Computed values

bixbyite In2O3 (Ia-3), C on O's site next to Ga on In's site, charge +3, spin 1/2, on the In site with 6 O at a mean 2.19 Å, about C1 symmetry, nucleus: In with 5 O at 2.09 to 2.31 Å, 3.4 Å from the atom with the most spin | PBEsol on HSE06 geometries (remark: probably depends on the cell's size) | quadrupolar coupling constant CQ of ¹¹⁵In: 218 MHz | ∫(ρ↑ − ρ↓) dV over the atom's Voronoi cell: 0.011 electrons